Simulation summary

formula, symmetry, system, functional, remark, result
tetragonal Fe5Al3B2, "P4/mbm, tetragonal", "neutral aluminum vacancy (15-fold site), 40-atom cell", r²SCAN, doubtful, net spin magnetization integrated over the cell 32.95 Bohr magnetons
In2Ga2P3As, -, "(11-20) film, about 10 Å thick (on the ordered crystal's own axes), with Sb for the outermost As", HISS, -, computed band-gap energy 2.09 eV
TaVN, P3m1, "Mo substituting for Ta, 1 in 9", r²SCAN, -, substitution energy 0.96 eV
monoclinic Ca2Al3Si4, "P2_1, monoclinic", -, r2SCAN-L, -, DOS near EF (about ±0.4 eV) 0.346 states/eV per atom